Simulation summary

rhombohedral GeTe (11-20) on top of rhombohedral YOF (01-12)
functional: r2SCAN+rVV10 with HSE06 band edges
valence offset (film less substrate): 3.99 eV
conduction offset (film less substrate): -1.96 eV

tetragonal BaHI (001) on top of tetragonal Ba4As2O (001)
functional: r2SCAN+rVV10 with HSE06 band edges
valence offset (film less substrate): -2.77 eV
conduction offset (film less substrate): -0.413 eV